First-principles data

With PBEsol, we obtain for Pt₂Ni(100) (I4/mmm, no. 139) (slab thickness = 8.1 Å) a D(E) averaged from about 0.2 eV below to about 0.2 eV above EF of 1.831 states/eV per atom, a spin polarization near EF of -30.23 % and a maximum site-projected spin moment of 0.843 Bohr magnetons.
Calculations on a nanosheet of ZrS₂I₂ (P-1, no. 2) (thickness of 2 layers) with r2SCAN+D3(BJ) yield a theoretical band gap of 1.6 eV.
Calculations on a nanosheet of VPt₃S₄Se₄ (Pm, no. 6) (1L nanosheet) with rVV10 yield a net magnetic moment μ of 0.1 μB/atom.
Calculations on CaVB4 (P6/mmm) with PET-MAD-S 1.6 (machine-learned potential) yield a formation enthalpy of -0.5 eV atom⁻¹.
Calculations on Sb substituting for As in Be2Si2P3As (C2) (1 in 6) with AM05 (remark: doubtful: it includes the strain energy of another functional's geometry) yield a substitution energy E_sub of 1.0 eV.
With HSE06, we obtain for InGaAl₂P₄ (I-42m, no. 121) a theoretical maximum bandgap in the neighbourhood of the Fermi energy of 2.337 eV and a theoretical HOMO-LUMO energy gap ΔEHL of 2.337 eV.
Calculations on a (110) film of Ti6C5 (about 9 Å thick) with LDA yield a D(E) averaged from about 0.2 eV below to about 0.2 eV above EF of 0.422 states/eV per atom.
With HSE03, we obtain for SrYAgSSe₂(110) (Cmcm, no. 63) (slab thickness = 11.8 Å) an ionisation energy of 5.4 eV.
With HSE06, we obtain for Mg₂GaSbN₄ (Pmc2₁, no. 26) a theoretical band gap of 2.1 eV.
Calculations on a neutral S vacancy (site 1 of 4) in W2MoReS8 (Imm2) (24-atom cell) with r2SCAN+rVV10 yield a mean outward displacement of first-shell atoms from the defect site of 0.058 Å and a maximum host-atom displacement Δr_max of 0.175 Å.
Calculations on a neutral native ruthenium interstitial in ZrRuI₆ (P31m, no. 157) (24-atom supercell, elemental reference states) with PET-OMat-S (machine-learned potential) (remark: doubtful: it includes the strain energy of another functional's geometry) yield an E_form of 2.7 eV.
Calculations on RuIr₂Co (I4/mmm, no. 139) with HSE06 yield a D(E) averaged from about 0.2 eV below to about 0.2 eV above EF of 0.671 states/eV per atom, a spin polarization near EF of 11.37 % and a maximum site-projected spin moment of 2.240 Bohr magnetons.